PBEsol predicts that Ca4Mg (P-421c) has a density of states within about 0.2 eV of the Fermi energy of 1.254 states/eV per atom.